Computed values

DFT (PBEsol) gives Co3Fe3Ni3PdPt2 (Pm, no. 6) (remark: doubtful: the cell and its end members may not have kept one structure) an alloy formation enthalpy from the Pm parent compounds FeCoPtNi and FeCoPdNi of -7.225 meV per atom.